Calculated properties

Be3N2 in P63/mmc, +2.4% biaxial strain in the (0001) plane by hybrid DFT (HSE06) => cell length a 2.896 angstrom, c-axis lattice parameter 9.618 angstrom, D_calc 2.617 g/cm^3, mean nearest-neighbor separation 1.693 angstrom, shortest Be nearest-neighbour distance 1.653 angstrom, maximum first-shell bond length around beryllium 1.833 angstrom; vs expt.: unstrained Be3N2 (hexagonal high-temperature form, P63/mmc): a = 2.841, c = 9.693 Å; unstrained Be3N2 (β, hexagonal, P63/mmc): density 2.71 g/cm³ (theoretical density)
Ga3B2P5 in Imm2 by DFT (r2SCAN) => volume 16.4 Å^3/atom
ZnCdMg2Te4 in Cm, uniaxial strain ∥ [010]: -0.75% by DFT (r2SCAN) => volume 32.7 Å^3/atom
NbTa2Li3O9 in Cmmm by r2SCANh => volume 12.1 Å^3/atom